DFT results

Q: What does r²SCAN give for TiAl (P-6m2)?
A: The lowest q = 0 optical phonon frequency ν_opt (minus sign if imaginary) is 187.7 cm^-1.

Task: estimate the MACE-MPA-0+D3(BJ) (machine-learned potential) result for NaCuH2O2 (C2).
Answer: lowest q = 0 optical phonon frequency ν_opt (minus sign if imaginary) 65.22 cm^-1

Q: What does LDA give for rutile SnO2 (P42/mnm)?
A: The lowest q = 0 optical phonon frequency ν_opt (minus sign if imaginary) is 31.93 cm^-1.

Task: estimate the PET-OMAD-S (machine-learned potential) result for Pt2Pd2GeSi3 (Pm).
Answer: lowest q = 0 optical phonon frequency ν_opt (minus sign if imaginary) 59.81 cm^-1

Task: estimate the optB86b-vdW result for Be (P63/mmc) (-0.8% biaxial strain in the (0001) plane).
Answer: lowest q = 0 optical phonon frequency ν_opt (minus sign if imaginary) 466.0 cm^-1

Q: What does r2SCAN+D4 give for Zn4S3Se (P3m1)?
A: The lowest q = 0 optical phonon frequency ν_opt (minus sign if imaginary) is 30.82 cm^-1, the relative permittivity ε_r (electronic contribution, averaged over directions) is 5.644 and the n_∞ (orientational average) is 2.376.

Task: estimate the PBEsol+D3(BJ) result for elpasolite cesium lithium lanthanum chloride.
Answer: lowest q = 0 optical phonon frequency ν_opt (minus sign if imaginary) 13.75 cm^-1

Task: estimate the SevenNet-0 (machine-learned potential) result for BaCaV2O6 (P4/mmm).
Answer: lowest q = 0 optical phonon frequency ν_opt (minus sign if imaginary) -53.26 cm^-1